With phonons alone in r²SCAN, at 300 K, we obtain for Li5Ga2Al2 [P-3m1] (spin-orbit: if heavy) a phonon contribution to the electrical resistivity at 300 K at the r2SCAN level, with any spin-orbit coupling (SOC) correction included of 11.75 μΩ cm and an electron mean free path λ at 300 K (r2SCAN, with any SOC correction) of 18.4 nm.
Calculations on Ca₃MgPd₂Ag [Cmcm, orthorhombic] (spin-orbit: if heavy) with phonons alone in r²SCAN, at 300 K yield a phonon contribution to the electrical resistivity at 300 K at the r2SCAN level, with any spin-orbit coupling (SOC) correction included of 15.47 μΩ cm and an electron mean free path λ at 300 K (r2SCAN, with any SOC correction) of 12.8 nm.
With the Boltzmann equation for a metal (on r²SCAN's electron-phonon coupling, with PBEsol's spin-orbit correction), we obtain for HfBeSi [P6₃/mmc, hexagonal] (spin-orbit: if heavy) a phonon contribution to the electrical resistivity at 300 K at the r2SCAN level, with any spin-orbit coupling (SOC) correction included of 20.41 μΩ cm, a lowest principal value of ρe-ph at 300 K from r2SCAN with any correction for spin-orbit interaction of 17.50 μΩ cm, a ρ_max/ρ_min over directions (r2SCAN, SOC-corrected where applicable) of 1.27, an electron mean free path λ at 300 K (r2SCAN, with any SOC correction) of 30.3 nm, a Drude relaxation time at 300 K of 58.9 fs and a r2SCAN resistivity of a square wire of width 8 nm at 300 K, including any spin-orbit correction of 65.2 μΩ cm.
Calculations on RhSn [P-62m, hexagonal] (spin-orbit: if heavy) with the Boltzmann equation for a metal (on r²SCAN's electron-phonon coupling, with PBEsol's spin-orbit correction) yield a phonon contribution to the electrical resistivity at 300 K at the r2SCAN level, with any spin-orbit coupling (SOC) correction included of 6.30 μΩ cm, a lowest principal value of ρe-ph at 300 K from r2SCAN with any correction for spin-orbit interaction of 2.31 μΩ cm, a ρ_max/ρ_min over directions (r2SCAN, SOC-corrected where applicable) of 20.14, an electron mean free path λ at 300 K (r2SCAN, with any SOC correction) of 25.5 nm, a Drude relaxation time at 300 K of 27.7 fs and a r2SCAN resistivity of a square wire of width 8 nm at 300 K, including any spin-orbit correction of 4.7 μΩ cm.
With the Boltzmann equation for a metal (on r²SCAN's electron-phonon coupling, with PBEsol's spin-orbit correction), we obtain for Ca₂LuCu₂Si₂S [R-3m, rhombohedral] (spin-orbit: if heavy) a phonon contribution to the electrical resistivity at 300 K at the r2SCAN level, with any spin-orbit coupling (SOC) correction included of 20.54 μΩ cm, a phonon-limited resistivity along the most conductive direction at 300 K of 13.70 μΩ cm, a ratio of the resistivity along the least conductive direction to that along the most conductive of 1037.19, an electron mean free path λ at 300 K (r2SCAN, with any SOC correction) of 18.7 nm, a Drude relaxation time at 300 K (r2SCAN, with any spin-orbit correction) of 21.3 fs and a r2SCAN resistivity of a square wire of width 8 nm at 300 K, including any spin-orbit correction of 28.2 μΩ cm.
With the Boltzmann equation for a metal (on r²SCAN's electron-phonon coupling, with PBEsol's spin-orbit correction), we obtain for ScHf2ZrN4 [P4/mmm] (spin-orbit: if heavy) a phonon contribution to the electrical resistivity at 300 K at the r2SCAN level, with any spin-orbit coupling (SOC) correction included of 15.79 μΩ cm, a phonon-limited resistivity along the most conductive direction at 300 K of 14.59 μΩ cm, a ratio of the resistivity along the least conductive direction to that along the most conductive of 1.30, an electron mean free path λ at 300 K (r2SCAN, with any SOC correction) of 6.0 nm, a Drude relaxation time at 300 K (r2SCAN, with any spin-orbit correction) of 5.7 fs and a r2SCAN resistivity of a square wire of width 8 nm at 300 K, including any spin-orbit correction of 23.3 μΩ cm.
With the Boltzmann equation for a metal (on r²SCAN's electron-phonon coupling, with PBEsol's spin-orbit correction), we obtain for Pt4TeSe3 [Cm] (spin-orbit: if heavy) a phonon contribution to the electrical resistivity at 300 K at the r2SCAN level, with any spin-orbit coupling (SOC) correction included of 27.58 μΩ cm, a phonon-limited resistivity along the most conductive direction at 300 K of 18.57 μΩ cm, a ratio of the resistivity along the least conductive direction to that along the most conductive of 3.00, an electron mean free path λ at 300 K (r2SCAN, with any SOC correction) of 5.5 nm, a Drude relaxation time at 300 K (r2SCAN, with any spin-orbit correction) of 9.0 fs and a r2SCAN resistivity of a square wire of width 8 nm at 300 K, including any spin-orbit correction of 28.7 μΩ cm.
With phonons alone in r²SCAN, at 300 K, we obtain for Ca₂Zr₂N₃ [R-3m, rhombohedral] (spin-orbit: if heavy) a phonon contribution to the electrical resistivity at 300 K at the r2SCAN level, with any spin-orbit coupling (SOC) correction included of 15.98 μΩ cm and an electron mean free path λ at 300 K (r2SCAN, with any SOC correction) of 15.7 nm.